| formula | symmetry | method | remark | mixing energy relative to Fr2ScAgCl6 and K2ScAgCl6 in the Fm-3m structure [meV per atom] |
|---|---|---|---|---|
| FrKScAgCl6 | F-43m | r2SCAN | doubtful: the cell and its end members may not have kept one structure | 2.970 |